| crystal | symmetry | method | result |
|---|---|---|---|
| Cs2AgAlF6 | R-3m | r2SCAN+rVV10 | highest vibration at Γ, without the longitudinal shift 637 cm⁻¹; scattering efficiency of the strongest Raman line above 50 cm⁻¹ 3.7 10⁻⁹ per cm and steradian; scattering efficiency of all the Raman lines above 50 cm⁻¹, longitudinal ones aside 17.6 10⁻⁹ per cm and steradian; share of the strongest Raman line in the spectrum's area 21 % |
| Na2ZnS2 | Ibam | r2SCAN meta-GGA | highest vibration at Γ, without the longitudinal shift 320 cm⁻¹; frequency of the strongest Raman line 317 cm⁻¹; scattering efficiency of the strongest Raman line above 50 cm⁻¹ 107.0 10⁻⁹ per cm and steradian; scattering efficiency of all the Raman lines above 50 cm⁻¹, longitudinal ones aside 248.5 10⁻⁹ per cm and steradian; share of the strongest Raman line in the area of all above 50 cm⁻¹, longitudinal ones aside 43 % |